## VNbO5 (space group P4/nmm, No. 129)
PET-MAD-S 1.6 (machine-learned potential) results
G_VRH: 44.71 GPa
polycrystalline Young's modulus (Hill): 112.0 GPa
elastic tensor component C11: 226.5 GPa
elastic tensor component C12: 47.85 GPa
elastic tensor component C13: 47.86 GPa
elastic tensor component C33: 63.72 GPa